bare TiN (100) substrate, surface Ti atom (bonded to 5 N, and to C of the adsorbate; 0.1 Å above the adsorbate-free surface's top heavy atom) beside intact adsorbed Mo(CO)6, at a coverage of 0.86/nm² / r2SCAN ΔSCF on r2SCAN+rVV10 geometries (remark: its lab check passed, but had no case like this) / core-level Ti 2p3/2 binding-energy shift (relative to the substrate's own line) -0.04 eV / initial-state part of the Ti 2p3/2 shift (relative to the substrate's own line) -0.06 eV / final-state (screening) part of the Ti 2p3/2 shift (relative to the substrate's own line) 0.02 eV